{"compound": "anatase TiO2 with 2 In for Ti and 1 W for Ti in 8 formula units", "system": "lowest arrangement found, stress-free, space group P1", "method": "DD-PBE0 on r²SCAN+rVV10 geometries", "remark": "not checked against measurements", "theoretical bandgap energy [eV]": 3.79}
{"compound": "a (111) superlattice of perovskite SrTiO3 and SrHfO3", "system": "1 and 3 cation planes in turn, stress-free, space group P21/c", "method": "LDA", "remark": "not checked against measurements", "theoretical bandgap energy [eV]": 3.15}
{"compound": "non-polar Pbcn phase of HfO₂ with 3.12% of the cations replaced by Gd and 3.12% by Nb", "system": "fully relaxed, single Hf₃₀GdNbO₆₄ SQS", "method": "r2SCAN", "remark": "not checked against measurements; 4f levels left out", "theoretical bandgap energy (counting any defect levels) [eV]": 4.10}
{"compound": "magnesium-doped HfO₂, monoclinic P21/c polymorph, 3.12% cation-site substitution, 1.56% of O sites vacant as compensation", "system": "in-plane lattice fixed to the polar phase's (111) plane at +3% biaxial strain, most stable orientation of this phase, one Hf₃₁MgO₆₃ special quasirandom structure", "method": "r²SCAN+rVV10", "remark": "not checked against measurements", "theoretical bandgap energy (counting any defect levels) [eV]": 4.30}